{"formula": "hydrogen interstitial near the heterointerface of an amorphous Al2O3 film on amorphous SiO2", "case": "4.7 Å from interface 1 in a-SiO2, bonded to 1 O for q = +1 and to 1 Si for q = -1", "xc": "HSE06", "remark": "one site in one model; the H stays a proton, with its electrons on the stack's own atoms; this method missed its lab check", "isotropic 29Si hyperfine splitting constant of the atom bearing the most spin density, in the 0 charge state [MHz]": -1100.3}
{"formula": "ordinary Si–Si bond carrying an added Cl atom near the SiO2/Si(001) interface, with the SiO2 nitrided", "case": "z = 1.2 Å into Si, with z = 0 at interface 1", "xc": "HSE06", "remark": "one site in one model; the defect moves or rebonds away from this site; this method missed its lab check", "isotropic 29Si hyperfine splitting constant of the atom bearing the most spin density, in the 0 charge state [MHz]": -181.8}
{"formula": "N on Si's site with added H near the interface of SiO2 on Si0.75Ge0.25(001) strained to Si", "case": "distance from interface 1 into the Si0.75Ge0.25: 8.1 Å", "xc": "HSE06", "remark": "one site in one model; this method missed its lab check", "isotropic 29Si hyperfine splitting constant of the atom bearing the most spin density, in the +1 charge state [MHz]": -100.8}
{"formula": "an O vacancy with added F near the interface of monoclinic HfO2(001) on amorphous SiO2", "case": "0.5 Å into the monoclinic HfO2 from interface 2", "xc": "HSE06", "remark": "one site in one model; this method missed its lab check", "isotropic 29Si hyperfine splitting constant of the atom bearing the most spin density, in the 0 charge state [MHz]": -1311.7}